Compound	Space group	Case	Method	Result
Nb3TiSi2Sn2	P-3m1	P-3m1 order with 5% unlike pairs	M06-SX	density of states within about 0.4 eV of the Fermi level 0.334 states/eV per atom
Pd2SeS3	P21, no. 4	-	optB86b-vdW	density of states within about 0.4 eV of the Fermi level 0.163 states/eV per atom
Pt7Ge3Si	P-6m2, no. 187	-	r2SCAN+D3(BJ)-ATM	density of states within about 0.4 eV of the Fermi level 0.328 states/eV per atom
MoFeGa	Imm2, no. 44	spins parallel	mBEEF	density of states within about 0.4 eV of the Fermi level 0.580 states/eV per atom; spin polarisation near the Fermi level 2.07 %; largest spin moment on one atom 1.740 μB
Hf8Ni4As3P	Cm, no. 8	+0.75% biaxial strain in the (001) plane	r2SCAN	density of states within about 0.4 eV of the Fermi level 0.596 states/eV per atom; energy relative to the unstrained cell 1.852 meV/atom; mean in-plane stress, positive in tension 2.227 GPa
Mo6W5Ru	Immm	on the lattice of Ta6W5Ru	r2SCAN	density of states within about 0.4 eV of the Fermi level 0.768 states/eV per atom
HfMn3Ga8	P3m1, no. 156	at 3 GPa	TM	density of states within about 0.4 eV of the Fermi level 0.453 states/eV per atom; spin polarisation near the Fermi level -4.94 %; largest spin moment on one atom 3.581 μB
Y2Pt10Zn3Ga	Amm2, no. 38	-	SCAN+rVV10	density of states within about 0.4 eV of the Fermi level 0.379 states/eV per atom